Within ωB97X-D3(BJ), gaseous SiHFCl2⁻ (doublet, anion of: dichlorofluorosilane) is found to have a θ(F–Si–H) of 106 degrees.